{"compound": "BaCaAu10", "space_group": "No. 47", "system": "neutral gold vacancy defect (site 1 of 5), cell size N_atoms = 24", "method": "PBEsol", "density of states within about 0.4 eV of the Fermi level [states/eV per atom]": 0.343}
{"compound": "FeNbGe2 (100) surface", "space_group": "No. 129", "system": "film thickness 3.6 Å", "method": "PBEsol+DMFT", "largest lasting moment of a d shell in the paramagnet [μB]": 0.991, "largest instantaneous moment of a d shell [μB]": 1.991, "mass enhancement of the quasiparticles": 1.884}
{"compound": "Ti2TaSi6", "space_group": "No. 21", "system": "neutral silicon vacancy defect (10-fold site), cell size N_atoms = 36", "method": "r²SCAN", "mean outward shift of the defect site's first shell of neighbours [Å]": 0.004, "largest shift of a host atom [Å]": 0.108}
{"compound": "K3CuC4N4", "space_group": "No. 161", "system": "neutral interstitial potassium, cell size N_atoms = 48", "method": "SCAN+rVV10", "net spin moment of the cell [μB]": 1, "largest spin moment on one atom [μB]": 0.039}
{"compound": "ZnMnAsO", "space_group": "No. 99", "system": "neutral interstitial arsenic, cell size N_atoms = 32", "method": "r²SCAN+rVV10", "spin polarisation near the Fermi level [%]": 16.58, "net spin moment of the cell [μB]": 0.946, "largest spin moment on one atom [μB]": 4.064}
{"compound": "NaAlSi", "space_group": "P4/nmm", "system": "(100) surface, 10.3 Å film", "method": "PBEsol", "work function [eV]": 3.6}
{"compound": "HfTiInN", "space_group": "No. 164", "system": "neutral titanium antisite on the indium site, cell size N_atoms = 32", "method": "r²SCAN", "density of states within about 0.4 eV of the Fermi level [states/eV per atom]": 0.500}
{"compound": "Ni2HfGe2 (100) surface", "space_group": "No. 129", "system": "film thickness 3.8 Å", "method": "SevenNet-0 (machine-learned potential)", "surface energy [J/m²]": 1.3}
{"compound": "Mg2Pt3Al (010) surface", "space_group": "No. 65", "system": "film thickness 12.3 Å", "method": "PBEsol", "density of states within about 0.2 eV of the Fermi level [states/eV per atom]": 0.367}
{"compound": "Cu2ZnAlTe4", "space_group": "No. 121", "system": "chlorine dopant on a tellurium site, 1/16 substitution", "method": "r²SCAN", "density of states within about 0.4 eV of the Fermi level [states/eV per atom]": 0.395}
{"compound": "CoCu", "space_group": "No. 51", "method": "EAM (force field)", "volume [Å³ per atom]": 11}
{"compound": "In4S5Br", "system": "2D form, dopant pair: middle", "method": "r²SCAN", "remark": "doubtful", "ionization energy [eV]": 4.6}
{"compound": "MgLa2VO6", "space_group": "R-3", "system": "(11-20) surface, 11.1 Å film", "method": "r²SCAN", "remark": "doubtful: the result may have an error that comes from the set-up or the analysis", "largest spin moment on one atom [μB]": 0.814}
{"compound": "Pd2Ni2Zn3 (10-11) surface", "space_group": "No. 166", "system": "film thickness 3.5 Å", "method": "PBEsol", "surface energy [J/m²]": 1.8}
{"compound": "Ti2Mo8Ge3Si3", "space_group": "No. 1", "system": "neutral titanium antisite on the germanium site (next to 2 Ge and 8 Mo), cell size N_atoms = 32", "method": "PBEsol", "remark": "doubtful: it relaxed to a cell whose proportions differ from the given one's by over 8%", "density of states within about 0.4 eV of the Fermi level [states/eV per atom]": 0.618}
{"compound": "Hg2SeTe", "space_group": "No. 31", "method": "LAK", "remark": "doubtful: it includes the strain energy of another functional's geometry", "formation energy [eV per atom]": 0.0}
{"compound": "ZrTi3N", "space_group": "No. 221", "system": "neutral titanium vacancy defect, cell size N_atoms = 40", "method": "LDA", "density of states within about 0.4 eV of the Fermi level [states/eV per atom]": 1.040}
{"compound": "BaIrRhP2", "space_group": "I-4m2", "system": "neutral Ir vacancy, 25-atom cell", "method": "r²SCAN+SOC", "density of states within about 0.4 eV of the Fermi level [states/eV per atom]": 0.515}
{"compound": "Hf5Ru4In (110) surface", "space_group": "No. 123", "system": "film thickness 9.0 Å", "method": "r²SCAN", "density of states within about 0.2 eV of the Fermi level [states/eV per atom]": 0.611}
{"compound": "V3Mn2Al2", "space_group": "R-3m", "system": "neutral Al vacancy, 28-atom cell", "method": "MGGAC", "remark": "doubtful: the cells may be in different spin or electronic states, so their differences needn't come from the stated change", "spin polarisation near the Fermi level [%]": 24.27, "net spin moment of the cell [μB]": 9.073}
{"compound": "Cs2Ni3S4", "space_group": "No. 194", "system": "lithium dopant on a nickel site, 1/12 substitution", "method": "MACE-MPA-0 (machine-learned potential)", "substitution energy [eV]": -0.6}
{"compound": "MnIr4Ga3", "space_group": "No. 139", "system": "neutral gallium antisite on the manganese site, vs. pure elements, 32 atoms/cell", "method": "PBEsol", "formation energy [eV]": -0.3}
{"compound": "U4O8BrCl3", "system": "2D form", "method": "SevenNet-l3i5 (machine-learned potential)", "energy of mixing from UO2Br and UO2Cl as such sheets [meV/atom]": 0.227}
{"compound": "GeGa2O4", "space_group": "No. 40", "system": "nitrogen dopant on an oxygen site (site 1 of 3), 1/24 substitution", "method": "HSE06", "calculated widest gap near the Fermi level [eV]": 2.180, "calculated gap between filled and empty levels [eV]": 2.150, "net spin moment of the cell [μB]": 1, "largest spin moment on one atom [μB]": 0.663}